monoclinic ScAl<sub>7</sub>N<sub>8</sub> [Cm, No. 8], substitutional Cr impurity at the Sc site (Cr<sub>Sc</sub>), an ordered alloy; DD-RSH-CAM (remark: less sure for a partly filled d or f shell; this method missed its lab check); (+1/0) charge transition level above the VBM 2.77 eV; (+1/0) charge transition level below the CBM 3.24 eV; (0/-1) charge transition level above the VBM 4.21 eV; (0/-1) charge transition level below the CBM 1.81 eV
rhombohedral IGZO [R3m, No. 160], substitutional Au impurity at the In site (Au<sub>In</sub>); r2SCAN with HSE06 band edges (remark: spin-orbit coupling matters here, and is left out; less sure for a partly filled d or f shell; the host's gap may be too narrow); (+2/+1) charge transition level above the VBM 1.31 eV; (+2/+1) charge transition level below the CBM 1.71 eV; (+1/0) charge transition level above the VBM 1.72 eV; (+1/0) charge transition level below the CBM 1.31 eV; (0/-1) charge transition level above the VBM 2.81 eV; (0/-1) charge transition level below the CBM 0.21 eV
gallium atom replacing sulfur in a free-standing 2H-WS<sub>2</sub> monolayer; HSE06 (remark: such values missed their lab check); (+1/0) charge transition level above the VBM 0.77 eV; (+1/0) charge transition level below the CBM 1.59 eV; ε(+1/0) − E<sub>vac</sub> -5.34 eV; (0/-1) charge transition level above the VBM 1.81 eV; (0/-1) charge transition level below the CBM 0.55 eV; ε(0/-1) − E<sub>vac</sub> -4.30 eV
Sn on Si's site in free-standing monolayer WSi2N4; HSE06 (remark: an unsure charge correction; such values missed their lab check); (-1/-2) charge transition level above the VBM 1.66 eV; (-1/-2) charge transition level below the CBM 0.97 eV; ε(-1/-2) − E<sub>vac</sub> -3.82 eV
Si2ON2 [Cmc21], vanadium (V, which isn't a vacancy) on Si's site; DD-RSH-CAM (remark: less sure for a partly filled d or f shell; the host's gap may be too wide; this method missed its lab check); (+1/0) charge transition level above the VBM 1.83 eV; (+1/0) charge transition level below the CBM 6.27 eV; (0/-1) charge transition level above the VBM 3.63 eV; (0/-1) charge transition level below the CBM 4.48 eV
α-Al2O3 [R-3c], P on O's site, net spin 1 μB at charge +4 and 0 μB at charge +3; HISS (remark: it has rearranged away from the named sites; an unsure charge correction; this method missed its lab check); (+4/+3) charge transition level above the VBM 3.65 eV; (+4/+3) charge transition level below the CBM 5.80 eV
m-hafnium dioxide, substitutional C impurity at the O site adjacent to a substitutional Ti impurity at the Hf site (C<sub>O</sub>–Ti<sub>Hf</sub>), in its lowest form at each charge; HSE06 (remark: its two charges lie on unlike sites or axes; not checked against measurements); (+2/-2) charge transition level above the VBM 3.20 eV; pressure coefficient of the (+2/-2) transition level relative to the valence band maximum 7 meV/GPa; d[E<sub>C</sub> − ε(+2/-2)]/dP -7 meV/GPa
BN [F-43m], vacancy of N next to interstitial H, in its lowest form at each charge; HSE06 (remark: not checked against measurements); (+1/0) charge transition level above the VBM 3.40 eV; pressure coefficient of the (+1/0) transition level relative to the valence band maximum -5 meV/GPa; d[E<sub>C</sub> − ε(+1/0)]/dP 8 meV/GPa
S-site Au in free-standing 1T-HfS<sub>2</sub> single layer; HSE06 (remark: a shallow level, mostly set by the cell's size; depends on the cell's size; such values missed their lab check); (+1/0) charge transition level above the VBM 1.93 eV; (+1/0) charge transition level below the CBM 0.25 eV; ε(+1/0) − E<sub>vac</sub> -5.13 eV
cobalt atom replacing molybdenum in a free-standing 2H-MoS<sub>2</sub> monolayer; r2SCAN+rVV10 + spin-orbit coupling (remark: such values missed their lab check); (0/-1) charge transition level above the VBM 1.23 eV; (0/-1) charge transition level below the CBM 0.50 eV; ε(0/-1) − E<sub>vac</sub> -4.89 eV; (-1/-2) charge transition level above the VBM 2.08 eV; (-1/-2) charge transition level below the CBM -0.35 eV; ε(-1/-2) − E<sub>vac</sub> -4.04 eV
3C-carborundum [F-43m, No. 216], interstitial Co atom (Co<sub>i</sub>); r2SCAN with HSE06 band edges (remark: a lower state may be missing; less sure for a partly filled d or f shell; a charge may not be stable); (+2/+1) charge transition level above the VBM 0.36 eV; (+2/+1) charge transition level below the CBM 1.87 eV
in-plane V_Se–V_Se divacancy in free-standing monolayer 1T-ZrSe<sub>2</sub>; r2SCAN+rVV10 + spin-orbit coupling (remark: a shallow level, mostly set by the cell's size; depends on the cell's size; an unsure charge correction; such values missed their lab check); (+2/+1) charge transition level above the VBM 0.30 eV; (+2/+1) charge transition level below the CBM 0.39 eV; ε(+2/+1) − E<sub>vac</sub> -5.54 eV
monoclinic zirconium oxide, substitutional Co impurity at the Zr site (Co<sub>Zr</sub>); HSE06 (remark: less sure for a partly filled d or f shell; the carriers may be the host's own; a charge may not be stable; the host's gap may be too narrow; this method missed its lab check); (+3/+2) charge transition level above the VBM 0.48 eV; (+3/+2) charge transition level below the CBM 4.78 eV
diamond cubic Si [Fd-3m], interstitial Ti, net spin 3 μB at charge +1 and 2 μB at charge 0; r²SCAN (remark: this level is far from its measurements; this method missed its lab check); (+1/0) charge transition level above the VBM 0.69 eV; (+1/0) charge transition level below the CBM 0.08 eV [expt.: Si (Fd-3m): defect level above the valence band 0.89 eV (for Ti, donor (0/+), interstitial), defect level below the conduction band 0.27 eV (for Ti, single donor, interstitial Ti)]
2H-molybdenum(IV) selenide, substitutional Al impurity at the Mo site (Al<sub>Mo</sub>); HSE06 (remark: not checked against measurements); (0/-1) charge transition level above the VBM 0.52 eV; (0/-1) charge transition level below the CBM 0.89 eV; (-1/-2) charge transition level above the VBM 0.96 eV; (-1/-2) charge transition level below the CBM 0.46 eV
substitutional vanadium at the Pt site in free-standing monolayer 1T-PtSe<sub>2</sub>; dielectric-dependent range-separated hybrid r2SCAN (remark: such values missed their lab check); (+1/0) charge transition level above the VBM 0.28 eV; (+1/0) charge transition level below the CBM 2.19 eV; ε(+1/0) − E<sub>vac</sub> -6.16 eV; (0/-1) charge transition level above the VBM 1.45 eV; (0/-1) charge transition level below the CBM 1.02 eV; ε(0/-1) − E<sub>vac</sub> -4.99 eV
ferroelectric LiNbO3 [R3c], interstitial W; r2SCAN with HSE06 band edges (remark: a lower state may be missing; spin-orbit coupling matters here, and is left out; less sure for a partly filled d or f shell; an unsure finite-size correction; the host's gap is unsure; the guest may have taken a host atom's site); (+6/+5) charge transition level above the VBM 3.23 eV; (+6/+5) charge transition level below the CBM 1.80 eV; (+5/+2) charge transition level above the VBM 3.62 eV; (+5/+2) charge transition level below the CBM 1.41 eV
tetragonal hafnium orthosilicate [I4<sub>1</sub>/amd, No. 141], interstitial Cl atom (Cl<sub>i</sub>); HSE06 (remark: a lower state may be missing; the guest may have taken a host atom's site; the host's gap may be too narrow; this method missed its lab check); (-1/-3) charge transition level above the VBM 5.98 eV; (-1/-3) charge transition level below the CBM 1.24 eV
orthorhombic hafnium zirconate [Cmmm, No. 65], substitutional N impurity at the O site (N<sub>O</sub>), on the 4g site with 1 Hf + 2 Zr neighbours at a mean 2.10 Å; G0W0 from r2SCAN + r2SCAN relaxation energies (remark: the host's gap may be too narrow; not converged with the cell's size; not checked against measurements); (0/-1) charge transition level above the VBM 1.83 eV
orthorhombic tritantalum pentanitride [Cmcm, No. 63], substitutional Ru impurity at the Ta site (Ru<sub>Ta</sub>), on the 8f site with 6 N neighbours at a mean 2.09 Å; r2SCAN with HSE06 band edges (remark: less sure for a partly filled d or f shell; a charge may not be stable); (0/-1) charge transition level above the VBM 1.41 eV; (0/-1) charge transition level below the CBM 0.86 eV; (-1/-2) charge transition level above the VBM 1.57 eV; (-1/-2) charge transition level below the CBM 0.70 eV; (-2/-3) charge transition level above the VBM 2.15 eV; (-2/-3) charge transition level below the CBM 0.12 eV
tin vacancy in free-standing single-layer 1T-SnSe<sub>2</sub>; r2SCAN+rVV10 + spin-orbit coupling (remark: the same atoms are lower as another defect; such values missed their lab check); (+2/+1) charge transition level above the VBM 0.22 eV; (+2/+1) charge transition level below the CBM 0.85 eV; ε(+2/+1) − E<sub>vac</sub> -6.07 eV; (+1/0) charge transition level above the VBM 0.10 eV; (+1/0) charge transition level below the CBM 0.98 eV; ε(+1/0) − E<sub>vac</sub> -6.20 eV
1T-SnS<sub>2</sub> (monolayer, free-standing), defect: Bi adatom; dielectric-dependent range-separated hybrid r2SCAN (remark: a shallow level, mostly set by the cell's size; depends on the cell's size; such values missed their lab check); (+1/0) charge transition level above the VBM 2.65 eV; (+1/0) charge transition level below the CBM 0.94 eV; ε(+1/0) − E<sub>vac</sub> -5.38 eV
2H-tungsten(IV) selenide [P6<sub>3</sub>/mmc, No. 194], substitutional Sn impurity at the Se site (Sn<sub>Se</sub>); r2SCAN+rVV10 with HSE06 band edges; (0/-1) charge transition level above the VBM 0.66 eV; (0/-1) charge transition level below the CBM 0.85 eV; (-1/-2) charge transition level above the VBM 1.08 eV; (-1/-2) charge transition level below the CBM 0.42 eV
interstitial Al in a-SiCN:H with 21 at.% H, mean over cells' lowest sites; DD-PBE0 on r2SCAN geometries (remark: not checked against measurements; the glass is a bond-switching model; the guest binds to a flaw of the glass in some cells; an electronic state is unsure); (+1/0) charge transition level above the VBM 1.90 eV